DFT results

trigonal InB3P3Sb [P3m1, No. 156] was studied in hybrid DFT (HSE06) (remark: without LO-TO splitting), where its ω_max(Γ) equals 741 cm^-1.
Within DFT-PBEsol, tetragonal MoCr7 [I4/mmm, No. 139] (+2% biaxial strain in the (001) plane, other dimensions held) (remark: without LO-TO splitting) is found to have an ω_max(Γ) of 319 cm^-1.
Within BEEF-vdW, trigonal Pt2SSe2Te [P3m1, No. 156] is found to have a lowest Γ-point phonon frequency excluding acoustic modes (imaginary reported as negative) of 15.70 cm^-1.
tetragonal BaZnGa3 [I4mm, No. 107] was studied in DFT (LDA), where its density of states within about 0.2 eV of the Fermi energy equals 0.375 states/eV per atom.
tetragonal YLi5F8 [I-4m2, No. 119] was studied in SevenNet-l3i5 (machine-learned potential), where its formation energy equals -3.3 eV atom⁻¹.
MgHgZn2Te4 [I-4] was studied in DFT (r2SCAN), where its unit cell dimension a equals 6.338 angstrom, its cell length c equals 12.52 angstrom, its density equals 5.719 g/cc and its average nearest-neighbor distance equals 2.694 angstrom.
monoclinic K2NiF2Br2 [C2/m, No. 12] was studied in hybrid DFT (HSE06) (remark: without LO-TO splitting), where its ω_max(Γ) equals 460 cm^-1.
Within GAM, AuIn3P2Te2 [P-4m2] (remark: without LO-TO splitting) is found to have an ω_max(Γ) of 281 cm^-1.